DFT results

We ran r²SCAN on an O atom (bonded to 2 In and 1 Ga; 3.03 Å from the defect) at interstitial H (charge -1; as H on metal; nearest metals In at 1.9 Å, In at 1.9 Å, Ga at 3.2 Å, Ga at 3.2 Å and Zn at 3.3 Å) in reduced-density amorphous InGaZnO4 (ρ = 4.75 g cm⁻³) (remark: such values missed their lab check; a learned potential made the glass; usually not the lowest form at this charge; includes a lasting rearrangement of the glass) and found that its quadrupole coupling C_Q of ¹⁷O is 4.37 MHz and its field-gradient asymmetry η is 0.68.